1. yttrium cobalt silicide YCoSi (space group P4/nmm, #129), (100)-oriented surface, 7.8 Å thick film: LDA (remark: doubtful: it includes the strain energy of another functional's geometry) surface energy per unit area 1.9 J m⁻²
2. rhombohedral NdOF (space group R-3m, #166), (0001)-oriented surface, 13.0 Å thick film: PET-OMat-S+D3(BJ) (machine-learned potential) surface energy per unit area 1.2 J m⁻²
3. Pd-Ni-Cu compound PdNiCu (space group I4mm, #107), (110)-oriented surface, 3.7 Å thick film: EAM (force field) surface energy per unit area 1.7 J m⁻²
4. Pb4MgS4Se (space group Imm2, #44), (100)-oriented surface, 6.1 Å thick film: PBEsol surface energy per unit area 0.7 J m⁻²
5. zinc indium antimonide Zn2InSb2 (space group P-3m1, #164), (11-20)-oriented surface, 8.6 Å thick film: HSE06 (remark: doubtful: it includes the strain energy of another functional's geometry) surface energy per unit area 0.4 J m⁻²
6. Nb6Mo5Mn (space group Immm), (001) surface, 20.2 Å film: PBEsol surface energy per unit area 2.9 J m⁻²
7. Pt-Cu-Zn compound Pt2CuZn (space group R-3m, #166), (11-20)-oriented surface, 8.3 Å thick film: optB88-vdW (remark: doubtful: it includes the strain energy of another functional's geometry) surface energy per unit area 1.8 J m⁻²
8. Zr2FeSi2 (space group C2/m), (010) surface, 5.8 Å film: PBEsol surface energy per unit area 2.7 J m⁻²
9. Pt-Pd compound Pt5Pd (space group P4/mmm, #123), (110)-oriented surface, 5.9 Å thick film: r2SCAN surface energy per unit area 2.0 J m⁻²
10. potassium iridium sulfide KIrS2 (space group R3m, #160), (11-20)-oriented surface, 16.6 Å thick film: optB86b-vdW (remark: doubtful: it includes the strain energy of another functional's geometry) surface energy per unit area 1.1 J m⁻²
11. zirconium indium nitride Zr2InN (space group R-3m, #166), (11-20)-oriented surface, 8.1 Å thick film: PET-MAD-S 1.6 (machine-learned potential) surface energy per unit area 1.9 J m⁻²
12. Nb-Mo compound NbMo2 (space group I4/mmm, #139), (110)-oriented surface, 13.4 Å thick film: BLYP (remark: doubtful: it includes the strain energy of another functional's geometry) surface energy per unit area 2.1 J m⁻²
13. lanthanum palladium phosphide La2Pd6P (space group R-3m, #166), (0001)-oriented surface, 22.6 Å thick film: MACE-MPA-0 (machine-learned potential) surface energy per unit area 1.0 J m⁻²
14. V-Ru-Co-Ga compound VRuCoGa (space group F-43m, #216), (110)-oriented surface, 4.1 Å thick film: r2SCAN (remark: doubtful) surface energy per unit area 2.2 J m⁻²
15. lithium barium calcium phosphide Li2BaCaP2 (space group P-3m1, #164), (11-20)-oriented surface, 4.4 Å thick film: PBEsol surface energy per unit area 0.7 J m⁻²
16. MgRb2HF3 (space group Immm, #71), (100)-oriented surface, 6.1 Å thick film: LDA (remark: doubtful: it includes the strain energy of another functional's geometry) surface energy per unit area 0.5 J m⁻²
17. Sr2ZnNAs (space group P21/m), (100) surface, 6.5 Å film: r2SCAN surface energy per unit area 0.6 J m⁻²
18. platinum gold telluride Pt2AuTe3 (space group P-3m1, #164), (0001)-oriented surface, 10.2 Å thick film: PET-MAD-S 1.6 (machine-learned potential) surface energy per unit area 0.2 J m⁻²
19. Ba-Pd-Ag-Zn compound BaPdAgZn (space group R3m, #160), (11-20)-oriented surface, 11.2 Å thick film: PBEsol surface energy per unit area 0.8 J m⁻²
20. Ca-Mg-Al compound Ca3Mg2Al7 (space group C2/m, #12), (100)-oriented surface, 4.6 Å thick film: PBEsol surface energy per unit area 0.9 J m⁻²
21. Sc3ZnN (space group R-3c), (10-10) surface, 5.3 Å film: optB88-vdW (remark: doubtful: it includes the strain energy of another functional's geometry) surface energy per unit area 2.0 J m⁻²
22. ZrIn3 (space group I4/mmm), (100) surface, 8.4 Å film: PBEsol surface energy per unit area 1.3 J m⁻²
23. barium silver nitride Ba4Ag2N (space group P2_1/m, #11), (010)-oriented surface, 11.5 Å thick film: HSE06 (remark: doubtful: it includes the strain energy of another functional's geometry) surface energy per unit area 0.3 J m⁻²
24. zirconium titanium nickel germanide ZrTiNi2Ge2 (space group R3m, #160), (11-20)-oriented surface, 8.1 Å thick film: N12 (remark: doubtful: it includes the strain energy of another functional's geometry) surface energy per unit area 2.2 J m⁻²